DFT results

## CsTeS2 (P2/c)
r²SCAN+rVV10 results
normalized first moment of the occupied S 3p projected density of states about the VBM: -2.70 eV

## Ag2MnSiS4 (I-42m)
r2SCAN results
normalized first moment of the occupied S 3p projected density of states about the VBM: -3.27 eV

## Rb2As2Se3S (P1)
r²SCAN+rVV10 results
normalized first moment of the occupied Se 4p projected density of states about the VBM: -1.91 eV
S 3p orbital occupancy per atom: 4.8
normalized first moment of the occupied S 3p projected density of states about the VBM: -1.79 eV

## lithium thallium silver sulfide LiTl2AgS4 (I-4)
r²SCAN+rVV10 results
normalized first moment of the occupied S 3p projected density of states about the VBM: -2.37 eV

## silver zinc aluminum telluride AgZn2AlTe4 (I-42m)
r²SCAN+rVV10 results
normalized first moment of the occupied Te 5s projected density of states about the VBM: -11.27 eV
Te 5p orbital occupancy per atom: 4.8
normalized first moment of the occupied Te 5p projected density of states about the VBM: -2.60 eV

## potassium thallium manganese bromide KTlMnBr4 (P21/m)
r²SCAN+U+rVV10 results
normalized first moment of the occupied Mn 3d projected density of states about the VBM: -2.81 eV
Br 4p orbital occupancy per atom: 5.6
normalized first moment of the occupied Br 4p projected density of states about the VBM: -1.49 eV

## RbThTe2Br (P21/m)
r²SCAN+rVV10 results
normalized first moment of the occupied Te 5s projected density of states about the VBM: -9.63 eV
Te 5p orbital occupancy per atom: 4.6
normalized first moment of the occupied Te 5p projected density of states about the VBM: -1.22 eV
Br 4p orbital occupancy per atom: 5.4
normalized first moment of the occupied Br 4p projected density of states about the VBM: -2.65 eV

## lanthanum magnesium manganese selenide La2MgMnSe5 (Cmc21)
r2SCAN results
normalized first moment of the occupied Se 4p projected density of states about the VBM: -2.35 eV

## rubidium thallium molybdenum bromide RbTl2MoBr8 (P2/m)
r²SCAN+U+rVV10 results
normalized first moment of the occupied Mo 4d projected density of states about the VBM: -3.28 eV
Br 4p orbital occupancy per atom: 5.3
normalized first moment of the occupied Br 4p projected density of states about the VBM: -2.46 eV

## potassium plutonium bromide K4Pu2Br9 (P-3c1)
r²SCAN+U results
normalized first moment of the occupied Br 4p projected density of states about the VBM: -4.07 eV

## potassium scandium chromium sulfide K2ScCrS4 (P2/m)
r2SCAN results
normalized first moment of the occupied S 3p projected density of states about the VBM: -2.08 eV

## cesium hexachlorocerate(IV) (Cs2CeCl6) (P-3m1)
r²SCAN+rVV10 results
normalized first moment of the occupied Cl 3p projected density of states about the VBM: -0.98 eV

## NaCu2SbCl6 (R-3)
r²SCAN+rVV10 results
normalized first moment of the occupied Cl 3p projected density of states about the VBM: -3.93 eV

## K3AlTe3 (P21/c)
r²SCAN+rVV10 results
normalized first moment of the occupied Te 5p projected density of states about the VBM: -1.19 eV

## potassium sodium indium chloride K2NaInCl4 (P2/m)
r²SCAN+rVV10 results
normalized first moment of the occupied Cl 3p projected density of states about the VBM: -2.67 eV

## RbAcGeSe4 (P21/m)
r²SCAN+rVV10 results
normalized first moment of the occupied Ge 4s projected density of states about the VBM: -9.40 eV
Ge 4p orbital occupancy per atom: 2.3
Se 4p orbital occupancy per atom: 4.6
normalized first moment of the occupied Se 4p projected density of states about the VBM: -1.84 eV

## rubidium sodium indium antimonide Rb2NaInSb2 (Ibam)
r²SCAN+rVV10 results
normalized first moment of the occupied Sb 5s projected density of states about the VBM: -8.27 eV
Sb 5p orbital occupancy per atom: 4.2
normalized first moment of the occupied Sb 5p projected density of states about the VBM: -1.27 eV

## RbLu2CuSeS3 (Cmcm)
r2SCAN results
normalized first moment of the occupied Cu 3d projected density of states about the VBM: -2.01 eV
Se 4p orbital occupancy per atom: 4.9
normalized first moment of the occupied Se 4p projected density of states about the VBM: -2.98 eV
S 3p orbital occupancy per atom: 4.9
normalized first moment of the occupied S 3p projected density of states about the VBM: -3.35 eV

## KInAs (C2/m)
r²SCAN+rVV10 results
normalized first moment of the occupied As 4s projected density of states about the VBM: -10.31 eV
As 4p orbital occupancy per atom: 4.1
normalized first moment of the occupied As 4p projected density of states about the VBM: -2.19 eV

## lithium indium vanadium chloride LiIn2VCl5 (Cmc21)
r²SCAN+U+rVV10 results
normalized first moment of the occupied Cl 3p projected density of states about the VBM: -3.83 eV

## indium chromium tin chloride InCrSnCl6 (P312)
r²SCAN+U+rVV10 results
normalized first moment of the occupied Sn 5s projected density of states about the VBM: -4.85 eV
Sn 5p orbital occupancy per atom: 1.3
Cl 3p orbital occupancy per atom: 5.4
normalized first moment of the occupied Cl 3p projected density of states about the VBM: -3.19 eV

## gold indium selenide AuInSe2 (I-42m)
r²SCAN+rVV10 results
normalized first moment of the occupied Se 4p projected density of states about the VBM: -2.46 eV

## radium copper plutonium sulfide Ra2Cu2PuS5 (C2/m)
r²SCAN+rVV10 results
normalized first moment of the occupied S 3p projected density of states about the VBM: -2.99 eV

## tin arsenide Sn3As4 (P-43m)
r²SCAN+rVV10 results
normalized first moment of the occupied As 4p projected density of states about the VBM: -2.53 eV